C2 Nb1 Ti1 (P4/mmm) was studied in GGA-PBEsol, where its electronic density of states near the Fermi level (within about 0.2 eV) equals 0.319 states/eV per atom and its ⟨v_F⟩ equals 6.423 10⁵ m/s.
Within HSE, O3 Ti1 W1 (C2/m) is found to have an electronic density of states near the Fermi level (within about 0.2 eV) of 0.347 states/eV per atom.
Within GGA-PBEsol, a Hf2 Si2 W1(101) slab (P4/mbm) (film 13.0 angstroms in thickness) is found to have an electronic density of states near the Fermi level (within about 0.2 eV) of 0.472 states/eV per atom.
Within GGA-PBEsol, a C2 Hf2 N3 Nb3(100) slab (C2/m) (film 18.4 angstroms in thickness) is found to have an electronic density of states near the Fermi level (within about 0.2 eV) of 0.434 states/eV per atom.